First-principles data

At the DFT (r2SCAN) level, NaBC2O6 [C2] shows a net spin moment of 0.00 Bohr magnetons per atom.
At the DFT (r2SCAN) level, Ca2YOsO6 [P21/c] shows a net spin moment of 0.00 Bohr magnetons per atom.
At the DFT (r2SCAN) level, Eu<sub>3</sub>(BO<sub>3</sub>)<sub>2</sub> [R-3] shows a net spin moment of 1.91 Bohr magnetons per atom.
According to DFT-PBE, Mn<sub>9</sub>Co<sub>8</sub>B<sub>2</sub> [Cmmm] has a net spin moment of 1.78 Bohr magnetons per atom.
At the DFT (r2SCAN) level, FeCo<sub>2</sub>P [I-4] shows a net spin moment of 1.21 Bohr magnetons per atom.
According to DFT (r2SCAN), Li2BaTiO4 [I-42m] has a net spin moment of 0.00 Bohr magnetons per atom.
At the hybrid DFT (HSE06) level, ordered K<sub>0.5</sub>Na<sub>0.5</sub>MgF<sub>3</sub> [Fm-3m] shows a net spin moment of 0.00 Bohr magnetons per atom.
At the r2SCAN+rVV10 level, KBiTi<sub>2</sub>O<sub>6</sub> [I4mm] shows a net spin moment of 0.00 Bohr magnetons per atom.
According to r2SCAN+rVV10, Si<sub>4</sub>As<sub>2</sub>O<sub>11</sub> [P3m1] has a net spin moment of 0.00 Bohr magnetons per atom.
According to DFT-PBE, Ca3NiO4 [Pm-3m] has a net spin moment of 0.00 Bohr magnetons per atom.
According to DFT (r2SCAN), La<sub>2</sub>Cu<sub>2</sub>O<sub>5</sub> [C2/c] has a net spin moment of 0.00 Bohr magnetons per atom.
At the optB86b-vdW level, ZrSnSe<sub>4</sub> [Imm2] shows a net spin moment of 0.00 Bohr magnetons per atom.